* HfTaSnS6 (P3m1), at 4 GPa: r2SCAN computed band gap 0.00 eV